First-principles data

Crystal; Case; Theory; Remark; Result
Ta₃N₅ in the amorphous state; reaction Ta-N + HF → Ta-F + H-N of one molecule with one Ta-N bond, single reaction site picked for a low TS: breaking bond 2.08 Å, first shell of attacked Ta 6 N, first shell of leaving N 3 Ta, angles to the bond at leaving atom 90° and 100°; PBE0-D3(BJ) on r2SCAN+rVV10 geometries; "the same calculation in r2SCAN+rVV10 missed its lab check on reaction energies; a learned potential made the glass; the search is unsure in glasses with a metal; the molecule falls apart with no barrier; the attacked bond doesn't fully break"; energy of the product minus that of the free molecule plus the empty glass -1.18 eV
surface decomposition of SiBr₂I₂* to SiBrI₂* + Br* on the Si termination of TiSi₂(111) in the C54 phase; -; RPBE//rev-vdW-DF2; not checked against measurements; reaction energy for separately adsorbed reactants and products -0.84 eV